Formula; Symmetry; Theory; Result
Al2I2La3; C2/m; r2SCAN+rVV10; "mean Bader charge (La) 1.24 e; mean Bader charge (Al) -1.08 e; mean Bader charge (I) -0.78 e"
Ge2Ir3; Cmcm; r2SCAN; "mean Bader charge (Ir) -0.44 e; mean Bader charge (Ge) 0.67 e"
Ga3Ge2PtY3; P-62m; r2SCAN; "mean Bader charge (Y) 1.62 e; mean Bader charge (Pt) -1.68 e; mean Bader charge (Ga) -0.04 e; mean Bader charge (Ge) -1.53 e"
Ca9F14O2; P-3; r2SCAN; "mean Bader charge (Ca) 1.65 e; mean Bader charge (O) -1.45 e; mean Bader charge (F) -0.86 e"
InSi2Sr6; Immm; r2SCAN; "mean Bader charge (Sr) 1.17 e; mean Bader charge (In) -2.33 e; mean Bader charge (Si) -2.03 e"
Ru2Sn3Y3; C2/m; r2SCAN; "mean Bader charge (Y) 1.58 e; mean Bader charge (Ru) -1.34 e; mean Bader charge (Sn) -0.69 e"
Al2IrSr; R-3m; r2SCAN; "mean Bader charge (Sr) 1.39 e; mean Bader charge (Ir) -4.45 e; mean Bader charge (Al) 1.53 e"
BiCrGeO6; P42nm; r2SCAN+U; "mean Bader charge (Bi) 2.66 e; mean Bader charge (Cr) 1.94 e; mean Bader charge (Ge) 2.56 e; mean Bader charge (O) -1.19 e"
La5Mg6Sc; Cmmm; r2SCAN; "mean Bader charge (La) 0.61 e; mean Bader charge (Sc) 0.85 e; mean Bader charge (Mg) -0.65 e"
CuIn3Ir2Mg3; P-62m; r2SCAN; "mean Bader charge (Mg) 1.60 e; mean Bader charge (Ir) -2.00 e; mean Bader charge (Cu) -0.71 e; mean Bader charge (In) -0.03 e"
BCsNa2O3; Pmmn; r2SCAN; "mean Bader charge (Cs) 0.80 e; mean Bader charge (Na) 0.87 e; mean Bader charge (B) 2.37 e; mean Bader charge (O) -1.64 e"
GaMgPd; Pnma; r2SCAN; "mean Bader charge (Mg) 1.58 e; mean Bader charge (Pd) -1.50 e; mean Bader charge (Ga) -0.08 e"
Bi2CsK2Rb3; P3m1; r2SCAN+rVV10; "mean Bader charge (Cs) 0.60 e; mean Bader charge (Rb) 0.67 e; mean Bader charge (K) 0.69 e; mean Bader charge (Bi) -1.99 e"
C10H11NO8Zn; P21; r2SCAN+rVV10; "mean Bader charge (N) -1.21 e; mean Bader charge (H) 0.37 e; mean Bader charge (Zn) 1.41 e; mean Bader charge (C) 0.57 e; mean Bader charge (O) -1.26 e"
CaGe2LaPd; C2/m; r2SCAN; "mean Bader charge (Ca) 1.39 e; mean Bader charge (La) 1.41 e; mean Bader charge (Pd) -0.92 e; mean Bader charge (Ge) -0.94 e"
Sc5ZrRh4; P4/mmm; r2SCAN; "mean Bader charge (Sc) 1.49 e; mean Bader charge (Zr) -0.67 e; mean Bader charge (Rh) -1.69 e"
ScCuAu4Zn2; R-3m; r2SCAN; "mean Bader charge (Sc) 1.68 e; mean Bader charge (Cu) 0.36 e; mean Bader charge (Au) -0.76 e; mean Bader charge (Zn) 0.50 e"
AlGa2Sc; P4/mmm; r2SCAN; "mean Bader charge (Sc) 1.34 e; mean Bader charge (Ga) -0.80 e; mean Bader charge (Al) 0.26 e"
Fe2Pd5Zn; Pbam; r2SCAN; "mean Bader charge (Fe) 0.79 e; mean Bader charge (Pd) -0.41 e; mean Bader charge (Zn) 0.46 e"
Ag2HgI6Sn; P1; r2SCAN+rVV10; "mean Bader charge (Ag) 0.36 e; mean Bader charge (Hg) 0.42 e; mean Bader charge (Sn) 0.97 e; mean Bader charge (I) -0.35 e"
AgAuZnZr; F-43m; r2SCAN; "mean Bader charge (Zr) 1.70 e; mean Bader charge (Ag) -0.59 e; mean Bader charge (Au) -1.31 e; mean Bader charge (Zn) 0.21 e"
CdGa2InSr; I-4m2; r2SCAN; "mean Bader charge (Sr) 1.38 e; mean Bader charge (Cd) -0.18 e; mean Bader charge (In) -0.10 e; mean Bader charge (Ga) -0.55 e"
HfNbRh6; P-6m2; r2SCAN; "mean Bader charge (Hf) 1.78 e; mean Bader charge (Nb) 1.48 e; mean Bader charge (Rh) -0.54 e"
Cr2Si2Yb; I4/mmm; r2SCAN; "mean Bader charge (Yb) 1.46 e; mean Bader charge (Cr) 0.46 e; mean Bader charge (Si) -1.19 e"